formula  method  interfacial energy σ [J/m²]
ZrN–Cd₂SeTe (001) interface  r2SCAN  0.63
YGe–diamond (110) interface  r2SCAN  3.72
Ca–InGaAs₂ (001) interface  r2SCAN  -3.30
ScSn₂–InP (110) interface  r2SCAN  0.28